Simulation summary

## ordered Cd₀.₂Hg₀.₄Zn₀.₄Te (space group No. 44), uniaxial strain ∥ [100]: +0.75%
GGA-PBEsol results
remark: without LO-TO splitting
ω_max(Γ): 176 1/cm